We ran r2SCAN with HSE06 band edges on Mo on Zr's site in ZrO2 (space group Pca21) (in the growth that favours it most) and found that its E_form at the VBM (q = -4) is 20.01 eV.
When the (10-10) surface of MgCdTe2 (space group P3m1) (ending in CdTe over MgTe, from the bulk band edges) is calculated with r2SCAN+rVV10, the ionisation energy is 5.87 eV.
When a S_N center in Sm2O2(CN2) (space group P-3m1, No. 164) (growth conditions most conducive to defect formation) is calculated with r2SCAN with HSE06 band edges (remark: further charges may be stable), the defect formation energy E^f for a mid-gap Fermi level is 4.16 eV.
When ordered SrAgSb0.5P0.5 (0001) (space group P-6m2, No. 187) (terminated by half a plane of Sr over AgSb and, on the other side, terminated by half a plane of Sr over AgP) is calculated with r2SCAN+rVV10, the mean surface energy γ is 1.03 J m⁻² and the mean surface stress (fxx + fyy)/2 (tension positive) is 0.0 N/m.